Calculated properties

In dangling bond (backed by two P and one O) with Si in place of the In near the interface of Al2O3 on In-terminated InP(001), 0.4 Å into the InP from interface 1, the upper cation-terminated (001) face of InP against Al2O3 by HISS (remark: one site in one model; shallow levels aren't counted; the defect moves or rebonds away from this site) -> equilibrium trap charge state with the Fermi level at E$_v$ of InP 2 e, q (E$_F$ at InP CBM) 0.00 e